DFT results

alpha-cristobalite SiO<sub>2</sub> (101) surface carrying 4.9 × 10¹⁴ single silanols/cm², band of the bend of OH bonded to Si (mixed with the Si-O stretch of OH bonded to Si; motion of the slab's own bonds; one mode per cell) at the reacting site before the step O-SiMe3* + ZrCp(NMe2)3 → O-Zr(C5H5)(NMe2)2* + SiMe3(NMe2) (earlier: SiMe3(NMe2) binds at O-H and loses NMe2 as HNMe2), 1.6 nm² cell; PBEsol (remark: such values missed their lab check in r2SCAN+rVV10); harmonic wavenumber: 988 cm-1